crystal, symmetry, system, theory, remark, result, observed
rhombohedral TlTbSe2, #166, -, HSE06, -, intrinsic a-axis thermopower at 900 K -12 μV K⁻¹, -
tetragonal NbMnGa2, #123, -, r2SCAN + SOC, -, orbital magnetic moment of manganese with spins along c 0.018 Bohr magnetons; orbital magnetic moment of manganese with spins along the a axis 0.014 Bohr magnetons, -
tetragonal Pd4Pt4Au, #139, -, r2SCAN + SOC, -, magnetic anisotropy energy density -1.13 MJ/m³; E_MCA -0.12 meV per magnetic atom, -
trigonal SrPdPt2Ga2, #164, -, r2SCAN, -, Pd-site V_zz 0.35 ×10²¹ V/m², -
orthorhombic RbPtUTe3, #63, -, r2SCAN+rVV10, -, EFG asymmetry (Rb) 0.10; Pt-site V_zz -15.3 ×10²¹ V/m²; EFG asymmetry (Pt) 0.41, -
cubic In7Bi, #225, -, r2SCAN, -, convex hull distance ΔE_hull 67 meV/atom, -
monoclinic K2(OH)Br, #11, "F atom occupying an O lattice site, Δμ at the growth limit of lowest defect ΔH_f", r2SCAN with HSE06 band edges, -, formation energy at the VBM for charge state +1 -0.75 eV, -
cubic EuS (europium(II) sulfide), #221, -, r2SCAN+U, -, T_Curie 38 K; mean-field critical temperature 56 K; Curie–Weiss temperature 56 K; magnon bandwidth 6.8 meV; spin wave stiffness parameter D_sw 7.2 meV Å²; exchange stiffness 0.44 pJ/m, "EuS (Fm-3m): Curie temperature = 16 K (specific heat peak), Curie-Weiss temperature = 18.7 K"
monoclinic La3IrGe3, #12, -, r2SCAN, -, Ir-site V_zz 15.0 ×10²¹ V/m²; EFG asymmetry (Ir) 0.13; size of the Ir NMR quadrupolar coupling C_Q 297 MHz; highest NQR transition frequency for Ir 149 MHz, -
brannerite-type magnesium metavanadate, -, -, r2SCAN, -, hydrostatic pressure coefficient of the energy gap -66.1 meV/GPa, -
monoclinic AgAuS2, #12, -, GW (G0W0@HSE06), -, computed VBM–CBM gap 0.36 eV, -
P312 SrGeTeO6(11-22) on R-3m GeSb2Te4(0001), -, -, r2SCAN+rVV10 with HSE06 band edges, this method missed its lab check, conduction band lineup (SrGeTeO6 measured from GeSb2Te4) 2.00 eV, -
hexagonal HfAuZn, #187, -, r2SCAN, -, size of the Au NMR quadrupolar coupling C_Q 409 MHz; highest NQR transition frequency for Au 204 MHz, -
triclinic CuV6O15, #1, -, r2SCAN+U, -, elastic constant C15 1.4 GPa; elastic constant C16 -3.2 GPa, -
cubic YbB6 (ytterbium hexaboride), #221, -, HSE06 + SOC, -, "S (undoped, 300 K) -38 μV K⁻¹; S (undoped, 600 K) -54 μV K⁻¹; S (undoped, 900 K) -74 μV K⁻¹", -
Pnma CaH2(001)/Fd-3m C(110) interface, -, -, r2SCAN+rVV10, -, interfacial work of separation 1.70 J/m^2; interface dipole -1.79 eV, -
orthorhombic La3Ir2Sn7, #65, -, r2SCAN, -, Ir-site V_zz -3.88 ×10²¹ V/m²; EFG asymmetry (Ir) 0.18; size of the Ir NMR quadrupolar coupling C_Q 76.5 MHz; highest NQR transition frequency for Ir 38.4 MHz, -
tetragonal Sc2HfIr5B2, #127, -, r2SCAN, -, Hf-site V_zz -3.37 ×10²¹ V/m², -
orthorhombic La3CuAu, #63, 197Au Mössbauer spectroscopy, r2SCAN, -, quadrupole splitting (QS) at the Au site -0.19 mm/s; Au-site V_zz -1.78 ×10²¹ V/m²; EFG asymmetry (Au) 0.17, -
tetragonal Fe2AlB2, #127, -, r2SCAN + SOC, -, orbital magnetic moment of iron with spins along c 0.012 Bohr magnetons; orbital magnetic moment of boron with spins along c -0.001 Bohr magnetons; orbital magnetic moment of iron with spins along the a axis 0.013 Bohr magnetons; orbital magnetic moment of boron with spins along the a axis -0.003 Bohr magnetons, -
orthorhombic HfVMo, #74, -, r2SCAN, -, lowest bulk plasmon energy 19.47 eV; spectral width of the indefinite-permittivity range 0.00 eV, -
Ba3CuAg, C2/m, -, r2SCAN+rVV10, -, Cu-site V_zz -4.55 ×10²¹ V/m²; EFG asymmetry (Cu) 0.82; size of the Cu NMR quadrupolar coupling C_Q 24.2 MHz; highest NQR transition frequency for Cu 13.4 MHz; Ag-site V_zz -4.50 ×10²¹ V/m²; EFG asymmetry (Ag) 0.29, -
tetragonal Ca4AuBiO, #107, -, r2SCAN+rVV10, -, Au-site V_zz 27.7 ×10²¹ V/m²; EFG asymmetry (Au) 0.00; size of the Au NMR quadrupolar coupling C_Q 366 MHz; highest NQR transition frequency for Au 183 MHz, -
6H-perovskite Ba3ZrIr2O9, -, 193Ir Mössbauer spectroscopy, r2SCAN, -, quadrupole splitting (QS) at the Ir site 6.47 mm/s; Ir-site V_zz 42.0 ×10²¹ V/m²; EFG asymmetry (Ir) 0.00, -